Simulation summary

HSE06-D3//r2SCAN+rVV10 predicts that Pt(MeCp)Me3 adsorbed on Si0.5Ge0.5(100)-(2×1), with one Cl on each dimer atom (molecularly adsorbed at 0.82 per nm²) (remark: not checked against measurements; one random arrangement of the alloy) has an E_slab+ads − E_slab − E_ads,free of -0.57 eV.
HSE06-D3(BJ)//r2SCAN+rVV10 predicts that the reaction O-[C3H9Si]* + Mo(NMe2)4 → O-Mo(NMe2)3* + [C3H9Si]NMe2 (Mo(NMe2)4 = tetrakis(dimethylamido)molybdenum) at a full inhibitor layer of (dimethylamino)trimethylsilane (bound by SiMe3(NMe2) + H* → SiC3H9* + C2H7N; 2.8 per nm²), less one molecule per cell, on amorphous SiO₂ with 4.1 OH/nm² (simulation cell cross-section 1.45 nm²) (remark: not checked against measurements; from a constrained structure, not a true saddle; one patch of a glass that a learned potential made; the slab has a lower form) has a transition-state energy relative to the separated reactants of 1.83 eV and a ΔE‡ (from the adsorbed state) of 2.60 eV.
HSE06 ΔSCF on r2SCAN geometries gives an O atom (of a hydroxyl; neighbours Ga at 1.87 Å (which has 4 O), Ga at 1.92 Å (5 O); H at 1.004 Å; 1.0 Å from the defect) at an O vacancy holding two H (charge +2; as one H on metal and a hydroxyl; the missing O was bonded to 2 Ga and 1 Zn; nearest metals Ga at 1.8 Å, Ga at 1.9 Å, Zn at 2.1 Å, Ga at 2.5 Å and Ga at 3.7 Å) in amorphous In-Ga-Zn oxide (In:Ga:Zn = 2:1:1) (remark: a learned potential made the glass; without the cell's charged background, about 0.2 eV higher per unit of positive charge) an O 1s BE shift vs. mean O BE of the defect-free film of 1.96 eV.
ωB97M(2)//PBE0-D3(BJ) gives the gas-phase reaction Ba(Me-amd)2 + H2O → Ba(OH)(Me-amd) + HMe-amd (Me-amd: N,N'-dimethylacetamidinato) (remark: not checked against measurements; the saddle lies below the separated products; the reactants first form a complex; the barrier from the reactants' complex may be much higher) a one-step activation enthalpy at 298 K relative to the separated reactants of -70.7 kJ mol⁻¹.
ωB97M-V//ωB97X-D3(BJ) gives the gas-phase dissociation SiFClI2⁺ → SiFI2 + Cl⁺ (remark: not checked against measurements) a dissociation energy at 0 K of 7.97 eV.
PBEsol predicts that zinc blende Ga0.75Sc0.25N with B on 2.08% of the cation sites (stress-free, one quasi-random Ga35Sc12BN48 cell) (remark: not checked against measurements) has a unit-cell edge length a of 4.566 Å.
ωB97M-V//ωB97X-D3(BJ) gives the gas-phase dissociation W(O)Me⁺ → WO⁺ + CH3 (remark: not checked against measurements) a dissociation energy at 0 K of 3.17 eV.
HSE06 gives Bᵢ in hawleyite (CdS) a d_min(B–S), q = +3 of 1.83 Å and a d_min(B–S), q = +1 of 1.66 Å.
r²SCAN predicts that Ca_Ir at the (111) CTB in Ir (space group Fm3̄m, No. 225) (remark: this method missed its lab check; the reference site may not be converged) has a change in fault energy per 1% of sites, estimated for a dilute random solid solution of -9.6 mJ/m².
r2SCAN+rVV10 predicts that Sr₄Ti₃O₁₀ (Ruddlesden-Popper) ((001) film at -1% biaxial strain, space group Cmce, the ideal Ruddlesden-Popper cell's axes a ≤ b) (remark: not checked against measurements) has a unit-cell edge length a of 3.854 Å, a b lattice parameter of 3.854 Å, a c-axis lattice constant of 28.283 Å, a formula unit volume V_fu of 210.09 Å³ and a mean angle subtended at a shared anion by adjacent octahedral cations of 175.9 degrees.
LAK on r2SCAN geometries predicts that an O atom (bonded to 2 In and 1 Ga; 3.94 Å from the defect) at interstitial H (charge +1; as a hydroxyl; nearest metals In at 2.4 Å, In at 2.6 Å, In at 2.7 Å, Zn at 2.7 Å and In at 3.1 Å) in amorphous phase of In-Ga-Zn-O with 4:1:1 cation stoichiometry (remark: such values missed their lab check; a learned potential made the glass) has a ¹⁷O quadrupolar coupling constant C_Q of 4.98 MHz.
r²SCAN gives Re_Si in 3C-SiC (space group F4̄3m, No. 216) (remark: the spin is unsure) a local magnetic moment on the Re atom in charge state 0, within its PAW sphere of 0.88 Bohr magnetons.